Calculated properties

## orthorhombic IrO(NO3)2 (Cmcm)
r2SCAN+rVV10 results
calculated band gap E_g: 0.00 eV

## monoclinic Cs4Cd5PdS8 (C2)
DFT-HSE06 results
calculated band gap E_g: 2.42 eV

## orthorhombic La2Th2Pu (Immm)
r2SCAN+rVV10 results
shear modulus G: 24.1 GPa
tensile modulus: 58 GPa

## rhombohedral MgSc3GeN5 (R3m)
DFT-r2SCAN results
cell volume per atom: 11.5 Å3/atom

## orthorhombic ordered Mg0.6Zn0.4O (Cmc2_1)
DFT-r2SCAN results
theoretical density: 3.99 g/cm^3
decomposition energy (negative if stable): 64 meV per atom
cohesive energy: 4.60 eV/atom

## trigonal Li4MnTe3 (P-3m1)
HSE06+D3 results
net spin moment: 0.00 μ_B/atom

## rhombohedral Nb4CrMn2Be6 (R-3m)
DFT-r2SCAN results
theoretical density: 5.98 g/cm^3
decomposition energy (negative if stable): 97 meV per atom
cohesive energy: 4.58 eV/atom
density of states at the Fermi level: 0.39 per eV per atom

## orthorhombic TiVO3 (Pnma)
r2SCAN+U results
calculated band gap E_g: 0.00 eV

## orthorhombic AlZrMoS5 (Imm2)
r2SCAN+rVV10 results
calculated band gap E_g: 0.00 eV

## orthorhombic ordered NiGa0.5Al1.5O4 (C222_1)
DFT-r2SCAN results
bulk elastic modulus: 225 GPa

## K2Se2O7 (P1)
DFT-r2SCAN results
cell volume per atom: 17.2 Å3/atom

## rhombohedral Ta3O (R-3c), (10-14) facet
DFT-r2SCAN results
WF: 3.75 eV

## Cr5O12 (R-3)
r2SCAN+U results
calculated band gap E_g: 1.91 eV

## trigonal CuGe2Sb2 (P3m1)
r2SCAN+rVV10 results
ΔH_f: 0.04 eV/atom

## monoclinic Cu3GaO6 (P2_1/c)
DFT-r2SCAN results
cell volume per atom: 11.2 Å3/atom

## triclinic CaMnO(SeO3) (P-1)
r2SCAN+U results
net spin moment: 0.00 μ_B/atom

## CBi2 (P4/mmm)
r2SCAN+rVV10 results
calculated band gap E_g: 0.00 eV

## orthorhombic ordered Sn0.5Ge0.5 (Pnnm)
DFT-r2SCAN results
theoretical density: 5.52 g/cm^3
decomposition energy (negative if stable): 30 meV per atom
cohesive energy: 3.54 eV/atom
density of states at the Fermi level: 0.01 per eV per atom

## trigonal ordered As2Se1.5S1.5 (P31m)
optB86b-vdW results
net spin moment: 0.00 μ_B/atom

## Pd5Ag2Si3 (Pnma)
DFT-r2SCAN results
ΔH_f: -0.44 eV/atom

## VWC2 (P63/mmc), no spin
DFT-r2SCAN results
ΔH_f: -0.22 eV/atom

## Nb2Fe (Cmmm)
DFT-r2SCAN results
calculated band gap E_g: 0.00 eV

## cubic MoIrAl3 (Fm-3m)
DFT-r2SCAN results
theoretical density: 8.30 g/cm^3
decomposition energy (negative if stable): 135 meV per atom
cohesive energy: 5.23 eV/atom
density of states at the Fermi level: 0.40 per eV per atom

## monoclinic Ag2BiGeO5 (P2_1/c)
r2SCAN+rVV10 results
ΔH_f: -1.00 eV/atom